We ran ωB97M-V/SMD//B3LYP-D4 on aqueous-phase Mo–O bond scission by HF + H3O⁺ in the MoO3 model cluster MoO2(OH)-OMoO2OH (3 further explicit waters, etchant at 1 mol/L, its parts already together, a path on which the metal first binds the new group) (remark: this method missed its lab check; rough, as its top isn't a saddle; B3LYP-D4 and ωB97M-V disagree, so the saddle may be misplaced; the metal has fewer neighbors than in many solids, so may react far more easily than its film; the metal may hold too few waters; ωB97M-V's barriers on metals are below measured ones; forms with a further bridge, which can be much lower, were left out) and found that its overall free-energy barrier ΔG‡ (25 °C, largest climb from the reactants or any earlier minimum) is 37.2 kJ/mol and its log₁₀(k_TST/s⁻¹) per bond (25 °C, [preassociated etchant] = 1 M) is 6.3.